First-principles data

formula, symmetry, theory, "resistivity times mean free path, ρλ (along c) [10⁻¹⁶ Ω m²]"
LaNiCuSi₂, I4̄m2, DFT-r2SCAN, 9.578